aluminum-doped 4H-SiC (P6_3mc) containing 1.3×10²¹ cm⁻³ of substitutional Al_C (2.78% of that sublattice), neutral impurity under periodic boundary conditions, cubic-like (k) site surrounded by 4 Si, site-symmetry group 3m, cell held at the undoped r2SCAN lattice, without spin-orbit coupling
functional: LAK on r2SCAN geometries
remark: not checked against measurements; another form is close in energy, and other methods may prefer it
dopant-induced shift of the lowest split conduction-band-edge level in the minority spin channel: 0.030 eV
spectral weight, lowest split CBM level (minority spin): 57 %
doping-induced conduction-band-edge shift ΔE<sub>c</sub> for the second-lowest split component (minority spin): 0.140 eV
share of the conduction-band-edge spectral weight in its second-lowest split component (minority spin): 37 %

gas-phase reaction AlH(CH3)Br → Al(CH3) + HBr
functional: optB88-vdW//PBE0-D3(BJ)
remark: the same calculation in ωB97M-V missed its lab check
298 K enthalpy of reaction: 262.5 kJ mol⁻¹